First-principles data

## AgZn2AlO4 (I-42m)
HISS results
electron effective mass: 0.34 m_e

## ZnSiN2 (R3m), under 9 GPa pressure
PET-OMat-S (machine-learned potential) results
mean lattice thermal conductivity at 300 K: 56.87 W/(m K)
lattice thermal conductivity across the c axis at 300 K: 61.89 W/(m K)
lattice thermal conductivity along the c axis at 300 K: 46.84 W/(m K)
mean lattice thermal conductivity at 300 K with a single isotope of each element: 66.29 W/(m K)

## B6P2AsSb3 (P3m1), biaxial ε_∥ = -2.4%, (10-10) plane
PET-MAD-S 1.6 (machine-learned potential) results
lowest optical phonon at the zone centre (negative if imaginary): 64.85 cm⁻¹

## wurtzite BN
HSE06 results
remark: doubtful: it includes the strain energy of another functional's geometry
energy relative to the P63/mmc structure: 48.90 meV/atom

## ZrTiNb4Mo6 (C2/m)
optPBE-vdW results
density of states within about 0.4 eV of the Fermi level: 1.026 states/eV per atom

## La2GaAl2Ge (P-6m2), under biaxial strain of +1% in the (0001) plane, other dimensions fixed
mBEEF results
density of states within about 0.2 eV of the Fermi level: 0.413 states/eV per atom
mean in-plane stress, positive in tension: 1.680 GPa

## SrCa2Au3 (P4/mmm)
WC results
formation energy: -0.76 eV/atom

## FeN2 (Pnnm), at the lattice parameters of RuN2
PBEsol results
lowest optical phonon at the zone centre (negative if imaginary): 120.0 cm⁻¹